Ba₈Fe₇GaSi₄O₂₈ (space group P1, No. 1) by r2SCAN+U -> volume per atom 15.8 Å³/atom
BeGa₂O₄ (space group I-42d, No. 122) by PBEsol -> volume per atom 10.1 Å³/atom